Calculations on the reaction cyclo[CH(SiCl3)CHCHCHCH]* → (Cp)* + SiCl3* on Ru/Si-terminated CsCl-type RuSi(110) with RPBE//rev-vdW-DF2 (remark: not checked against measurements) yield a ΔEr (each adsorbed species calculated separately) of -0.32 eV.
Calculations on an isolated neutral Na–Ar atom pair (energies in the center-of-mass system, collision at zero impact parameter, lowest state found) with scalar-relativistic ωB97M-V (remark: not checked against measurements) yield a minimum interatomic separation R_min in a collision at 1000 eV of 0.3935 Å and a minimum interatomic separation R_min in a collision at 3000 eV of 0.2386 Å.
Calculations on a Cu_C center in diamond (C) (charge -2, spin 1/2, about Cs symmetry, nucleus: C with 4 C at 1.53 to 1.55 Å, 3.96 Å from the atom with the most spin, mean of 2 alike) with PBEsol on HSE06 geometries yield an isotropic HFCC for ¹³C of 24.6 MHz, a ¹³C anisotropic hyperfine parameter b (A∥ = a + 2b) of 2.92 MHz and a spin density integrated over the atom's Voronoi cell of 0.024 electrons.
Calculations on MoCl5 adsorbed on a full inhibitor layer of 3-hexyne (bound by hexyne → C6H9* + ½ H2; 3.0 per nm²), less one molecule per cell, on clean platinum (111) surface (1.67 nm² of surface per supercell) with transition-state theory on rev-vdW-DF2//r²SCAN+rVV10 (remark: not checked against measurements; with estimated vibrations) yield an Arrhenius parameter Ea of molecular desorption at 400 °C of 1.45 eV, a log10(k_des/s⁻¹) for molecular desorption at 250 °C of 4.2, a log10(k_des/s⁻¹) for molecular desorption at 400 °C of 7.3 and a log10(k_des/s⁻¹) for molecular desorption at 550 °C of 9.3.
Calculations on the gas-phase reaction Sb(NH2)3 → Sb(NH2)2 + NH2 with ωB97M(2)//PBE0-D3(BJ) (remark: not checked against measurements) yield a DH_298 (bond dissociation enthalpy) of 295.8 kJ mol⁻¹.
Calculations on the Σ19 [1-10](331) symmetric tilt boundary in face-centred cubic Rh with r²SCAN yield a site-to-nucleus distance of the largest interstitial site of 2.11 Å.
Calculations on Si migration by the interstitial mechanism in bixbyite In2O3 (Ia-3) (path: the lowest for long-range travel, charge +4) with GGA-PBEsol (remark: not checked against measurements) yield a lowest eigenvalue of the saddle-point elastic dipole tensor relative to the orientation-averaged ground state (positive for lattice expansion) of -16.9 eV, an intermediate principal value of the saddle-point elastic dipole tensor relative to the orientation-averaged ground state (positive = expansive) of -2.1 eV and a maximum eigenvalue of the elastic dipole difference P_saddle − ⟨Pgs⟩, with ⟨ ⟩ the average over orientations (positive = expansive) of -0.7 eV.
Calculations on a Si atom (in SiH3; bonded to 3 H, and to O of the surface) of reacted trisilylamine (split into SiH3 (on O) and H6NSi2 (on Hf)) on bare monoclinic HfO2(-111) (coverage 0.76 per nm²) with r²SCAN+rVV10 (remark: other products may be lower) yield a min. Si-H bond distance of 1.48 Å, a longest Si-H bond distance of 1.49 Å, a distance from adsorbate Si to the bonded surface O atom of 1.64 Å and a height relative to the topmost heavy atom of the surface before adsorption of 1.5 Å.
With ωB97M-V/SMD//B3LYP-D4, we obtain for the aqueous cleavage of the Si-N bond of Si(NH2)3-NH2 (a cluster model of silicon nitride) by HF with HCl (3 further explicit waters, etchant at 1 mol/L, its parts already together, associative path) (remark: this method missed its lab check; ωB97M-V's Si-N barriers are far below those from measured etch rates) a gas-phase electronic contribution to the activation free energy at 25 °C of 50.6 kJ mol⁻¹, a solvation contribution to the Gibbs free energy of activation (implicit solvent, 25 °C) of 16.1 kJ mol⁻¹, a zero-point energy contribution to the Gibbs free energy of activation at 25 °C of -17.8 kJ mol⁻¹, a thermal enthalpy correction to ΔG‡ (excluding ZPE) at 25 °C of 4.8 kJ mol⁻¹ and an entropy term (-TΔS) of the free energy barrier at 25 °C of -12.4 kJ mol⁻¹.
Calculations on single K atom on free-standing pristine h-BN monolayer with HSE06+rVV10 on r²SCAN+rVV10 geometries (remark: not checked against measurements) yield an activation energy for penetration of the sheet from the site where it lands of 11.56 eV.
Calculations on the gas-phase dissociation HfCl4(py) → HfCl4 + pyridine (py: pyridine) with PBE0-D3(BJ)//ωB97X-D3(BJ) (remark: not checked against measurements) yield a BDE at 0 K of 0.99 eV.
With r²SCAN on r²SCAN+rVV10 geometries, we obtain for a surface Ti atom (bonded to 8 Si, and to O of the adsorbate; 0.1 Å above the adsorbate-free surface's top heavy atom) beside intact adsorbed O2 on bare (001) surface of C54-TiSi2 (adsorption density 0.64 nm⁻²) (remark: the thin slab distorts; the surface is metastable, as it has a lower form; at best metastable, as a reacted form is lower) a ground-state partial charge on Ti from Bader analysis of 1.42 e and a Bader charge on core-ionised Ti, counting the hole's positive charge of 1.02 e.